Calculated properties

Q: What does r2SCAN+rVV10 give for IrWO₅ in Cc, #9 (remark: the magnetic order is undecided)?
A: The largest atomic moment is 0.11 μB, the magnetisation is 0.01 T, the size of the spin polarisation at Fermi level is 5 % and the lead of parallel spins over the best other order is 1 meV per magnetic atom.

Q: What does r2SCAN give for V₂ZnSn₂ in Pm, #6?
A: The largest atomic moment is 1.68 μB, the magnetisation is 0.00 T and the size of the spin polarisation at Fermi level is 10 %.

Task: estimate the r2SCAN result for YW₄B in P2₁/m, #11 (remark: the magnetic order is undecided).
Answer: largest atomic moment 0.16 μB, magnetisation 0.02 T, size of the spin polarisation at Fermi level 14 % and lead of parallel spins over the best other order 0.0 meV per magnetic atom

Task: estimate the r2SCAN result for Ni₂RhPd₂ in R-3m, #166 (remark: the magnetic order is undecided).
Answer: largest atomic moment 1.07 μB, magnetisation 0.54 T, size of the spin polarisation at Fermi level 45 % and lead of parallel spins over the best other order 0.0 meV per magnetic atom

Task: estimate the r2SCAN+U+rVV10 result for FeSeCl₇ in P1, #1.
Answer: largest atomic moment 3.87 μB, magnetisation 0.00 T and lead of parallel spins over the best other order -2 meV per magnetic atom

Q: What does r2SCAN+rVV10 give for TaFe2As3 in Pmn21 (remark: the magnetic order is undecided)?
A: The largest atomic moment is 2.24 μB, the magnetisation is 0.01 T, the size of the spin polarisation at Fermi level is 5 % and the lead of parallel spins over the best other order is -106 meV per magnetic atom.

Q: What does r2SCAN+U give for Ag2NiCl6 in C2/m?
A: The largest atomic moment is 1.68 μB, the magnetisation is 0.00 T and the lead of parallel spins over the best other order is -6 meV per magnetic atom.

Q: What does r2SCAN give for MnPd₄H in C222, #21?
A: The largest atomic moment is 4.20 μB, the magnetisation is 0.73 T, the size of the spin polarisation at Fermi level is 46 % and the lead of parallel spins over the best other order is 14 meV per magnetic atom.